gaseous TiFCl2, name: dichlorofluorotitanium / ωB97X-D3(BJ) / harmonic vibrational frequency of mode 1 of 6 (ascending order): 97 1/cm / harmonic vibrational frequency of mode 2 of 6 (ascending order): 106 1/cm / harmonic vibrational frequency of mode 3 of 6 (ascending order): 153 1/cm / harmonic vibrational frequency of mode 4 of 6 (ascending order): 407 1/cm / harmonic vibrational frequency of mode 5 of 6 (ascending order): 511 1/cm / harmonic vibrational frequency of mode 6 of 6 (ascending order): 756 1/cm
4H-silicon carbide, Mg atom occupying a Si lattice site neighboring a native C interstitial, 4H polytype, charge -2, Cs symmetry, local vibrational mode: the 3rd highest of 3, in a phonon gap / HSE06 at r2SCAN's lattice (remark: its lab check passed, but had no case like this) / harmonic wavenumber: 666 1/cm